DFT results

## ScBiIn₂O₆ (P6̄m2, #187), constrained to the YBiIn₂O₆ lattice
GGA-PBEsol results
directional harmonic mean hole mass ⟨1/m_h*⟩⁻¹: 1.650 m_0